Computed values

amorphous Al2SiO5, reaction Al-O + NH3 → Al-NH2 + H-O of one molecule with one Al-O bond, mean over 2 typical bonds by rev-vdW-DF2 on r2SCAN+rVV10 geometries (remark: barely checked against measurements; a learned potential made the glass; probably about 0.2 eV too low, to judge by coupled cluster on molecules; the search is unsure in glasses with a metal; at some sites the attacked bond doesn't fully break) -> transition-state energy (relative to the free gas and the empty glass) 2.80 eV
(101)-oriented alpha-cristobalite SiO$_{2}$ with a silanol number of 4.9 OH/nm2 (all single silanols), reaction O-H* + Si2Cl6 + NMe3 → O-Si(SiCl3)Cl2* + NMe3·HCl (first ligand exchange; SiCl3 = trichlorosilyl), 1.63 nm² surface cell by RPBE//r2SCAN+rVV10 (remark: not checked against measurements; other bonds change too) -> reaction energy (from the separated reactants to the separated products) -0.37 eV, reaction energy (from the separated reactants to the adsorbed products, before desorption) -0.61 eV, desorption energy of the gaseous product 0.24 eV
an In vacancy near the interface of Al2O3 on As-terminated In0.5Ga0.5As(001), 5.4 Å into the In0.5Ga0.5As from interface 2, the lower As-terminated (001) face of In0.5Ga0.5As against Al2O3, at a site bonded to 4 As by HISS (remark: one site in one model; a metastable level in HSE06; the same calculation in HSE06 missed its lab check) -> transition level above valence band of In0.5Ga0.5As (0/-1) 0.24 eV
glassy InGaZnO$_{4}$, Ga atom (bonded to 4 O; 3.64 Å from the defect) at interstitial H (charge -1; as a hydroxyl; nearest metals Ga at 2.6 Å, Ga at 2.7 Å, In at 2.9 Å, Ga at 3.0 Å and Ga at 3.4 Å) by HSE06 on r2SCAN geometries (remark: such values missed their lab check; a learned potential made the glass; metals trap two of the electrons, and in HSE06 such forms are almost never as stable as charge +1; includes a lasting rearrangement of the glass) -> quadrupole coupling C_Q of ⁷¹Ga 18.5 MHz
rutile SnO$_{2}$, pair made of In replacing Sn and F replacing O, charge +1, spin 1/2, about Cs symmetry, nucleus: O with 2 Sn at 2.17 to 2.18 Å and 1 In at 2.29 Å, with the most spin by PBEsol on HSE06 geometries -> isotropic ¹⁷O hyperfine coupling a -16.5 MHz, axial ¹⁷O hyperfine coupling b (A∥ = a + 2b) -61.9 MHz, quadrupole coupling eQVzz/h of ¹⁷O -2.52 MHz, net spin on the atom (in its Voronoi cell) 0.436 electrons
surface reaction SiCl$_{2}$N(CH$_{3}$)$_{2}$_ads → N(CH$_{3}$)$_{2}$_ads + SiCl$_{2}$_ads at the Co/Si-terminated (110) surface of CoSi$_{2}$ by rev-vdW-DF2 (remark: this method missed its lab check) -> activation barrier from the adsorbed reactant 0.67 eV
monolayer of NbOBr$_{2}$ isostructural with NbOI$_{2}$, +2% strain along the halide-bridged axis only, chain axis clamped, geometry relaxed from a polar starting point by DFT (LDA) (remark: the same calculation in r2SCAN+rVV10 missed its lab check; it has no polar well) -> polar displacement of the metals along the metal-oxygen chain axis 0.000 Å
Si, pair made of a Te substitutional and a Sn substitutional, charge 0, atom: Si with 3 Si at 2.33 to 2.34 Å and 1 Te at 2.63 Å, 2.6 Å from the defect by PBEsol ΔSCF on r2SCAN geometries (remark: such values missed their lab check; one k-point can split like atoms by about 0.3 eV; the frozen core may make Si's shifts 10 to 20% too large; less sure, as charge may have moved towards the hole) -> core-level Si 2p binding-energy shift (relative to the perfect crystal) 0.27 eV
a Si dangling bond (backed by two O and one Si) near the interface of SiO2 on Si(110), 1.4 Å into the amorphous SiO2 from interface 1, total charge 0, reaction: Si-H + HCl → Si-Cl + H2 by r2SCAN+rVV10 (remark: one path at one site in one model; not checked against measurements) -> forward barrier 1.27 eV
HfSSe-on-ZrS$_{2}$ bilayer, with the HfSSe layer ordered S-Hf-Se upward, going from AbC AbC to AbC BcA stacking by sliding, registry given bottom first, anions in caps, strained to a shared lattice constant a by rev-vdW-DF2 (remark: not checked against measurements; sensitive to the choice of valence shells) -> interlayer binding energy (in AbC AbC stacking) 19.06 meV/Å², sliding barrier (out of AbC AbC stacking) 30.28 meV per unit cell, sliding barrier per area (out of AbC AbC stacking) 2.600 meV/Å², sliding barrier (out of AbC BcA stacking) 2.63 meV per unit cell, peak interlayer shear stress (out of AbC AbC stacking) 473 MPa
amorphous 1:1:2 indium-gallium-zinc oxide, nearest metal to an H on metal at an O vacancy holding one H (charge -1; with two electrons trapped on metals) by HSE06 on r2SCAN geometries (remark: such values missed their lab check; a learned potential made the glass; most sites may ionize in a larger cell; some sites include a lasting rearrangement of the glass; most sites are probably less stable than at charge +1) -> size of the quadrupole coupling C_Q of ⁷¹Ga (mean over 10 sites where that is Ga) 16.1 MHz, size of the quadrupole coupling C_Q of ⁷¹Ga (lowest of 10 sites where that is Ga) 3.8 MHz, size of the quadrupole coupling C_Q of ⁷¹Ga (highest of 10 sites where that is Ga) 30.0 MHz, scatter (1σ) of the size of the quadrupole coupling C_Q of ⁷¹Ga (over 10 sites where that is Ga) 7.3 MHz
Ti$_{2}$AlC (P6$_{3}$/mmc), bound N–vacancy pair, with the vacancy on the Ti site,, N with 2 Al and 2 Ti neighbors, one Al having left its site to become an antisite on the Ti sublattice by r2SCAN+rVV10 on rescaled r2SCAN geometries (remark: not checked against measurements; the lone vacancy reconstructs, with one Al atom moved from its own site to a site of Ti) -> binding energy of interstitial N to the vacancy (positive if they attract, without zero-point energy) 0.17 eV, binding energy of interstitial N to the vacancy (positive if they attract, with zero-point energy from r2SCAN) 0.19 eV